First-principles data

Compound  Space group  Functional  Formation energy [eV per atom]
NaLi2LaP2  P-3m1  LDA  -1.0
cubic YAgSn  F4̄3m  PET-OMat-S (machine-learned potential)  -0.6
trigonal WIr₂Si₂  P3̄m1  r2SCAN  -0.2
tetragonal HfGeSe₄  I4₁/a  r2SCAN  -0.7